With PBE+U, we obtain for LaFeTlO4 (Cmme) a net spin moment of 0.00 μB/atom.